formula; system; method; remark; infrared intensity (per cell, summed over both in-plane directions) [km/mol]
alpha-cristobalite SiO2 (101) surface carrying 4.9 × 10¹⁴ single silanols/cm²; "band of the skeletal bend at CH bonded to two C and Hf (mixed with the skeletal bend at Hf bonded to 11 C and O; the highest in wavenumber of 3 such; 2 modes per cell) at the reacting site after the step O-H* + Hf(MeCp)2Me(OMe) → O-Hf(MeCp)2Me* + MeOH, simulation cell of 1.6 nm²"; DFT (PBEsol); "not checked against measurements; the product may have lower forms; rough, from few k-points"; 7.2